{"formula": "Ga7P3AsSb3", "sg": "Cm, #8", "xc": "r2SCAN", "a [angstrom]": 7.079, "cell parameter along the b axis [angstrom]": 4.087, "unit-cell parameter c [angstrom]": 23.52}
{"formula": "MoMnGaC", "sg": "P-3m1, #164", "case": "Sn-on-Ga substitution, 1 in 8", "xc": "r2SCAN", "energy of substitution [eV]": 0.94}
{"formula": "MgV2O4", "sg": "P3m1, #156", "case": "Mn-on-vanadium substitution (site 6 of 6), 1 in 12", "xc": "r2SCAN+rVV10", "energy of substitution [eV]": 0.69}
{"formula": "KCl2", "sg": "C2/m", "case": "(010) surface, 8.7 Å film", "xc": "HSE06", "theoretical Eg [eV]": 3.56}
{"formula": "Ag2CdSnSTe3", "sg": "Cm", "case": "Zn substituting for Cd, 1 in 4", "xc": "HISS", "remark": "doubtful", "theoretical largest eigenvalue gap in the neighborhood of the Fermi level [eV]": 0.961}
{"formula": "CaCO3-IIIb (010)", "sg": "P-1, #2", "case": "12.1 Å film", "xc": "HISS", "theoretical minimum direct energy gap [eV]": 7.297}
{"formula": "SrLaAg2Ge2 (11-20)", "sg": "P-3m1, #164", "case": "9.1 Å film", "xc": "r2SCAN+SOC", "electron work function [eV]": 3.65}
{"formula": "CdZn4SSe4 (100)", "sg": "I-4m2, #119", "case": "6.0 Å film", "xc": "LDA", "electron affinity χ [eV]": 4.06}